| Formula | Space group | Method | ω_p [eV] | Fermi velocity v_F (rms) [×10⁵ m/s] | ρλ [×10⁻¹⁶ Ω m²] | Smallest principal plasma frequency [eV] | ω_p,max [eV] | ρλ along the most favorable axis [×10⁻¹⁶ Ω m²] |
|---|---|---|---|---|---|---|---|---|
| intermetallic Ba2Sr2Pt3 | C2/m, monoclinic | r²SCAN | 1.85 | 3.26 | 54.5 | 1.56 | 2.20 | 41.5 |
| barium gold zinc germanide BaAuZnGe2 | I-4m2, tetragonal | r²SCAN | 4.74 | 8.09 | 18.5 | 4.51 | 4.85 | 17.7 |
| intermetallic SrCa2La | R-3m, rhombohedral | r²SCAN | 1.58 | 1.97 | 43.4 | 1.55 | 1.65 | 40.7 |
| intermetallic Sc5Rh2Ga5 | Immm, orthorhombic | r²SCAN | 2.27 | 2.11 | 23.3 | 1.85 | 2.73 | 16.2 |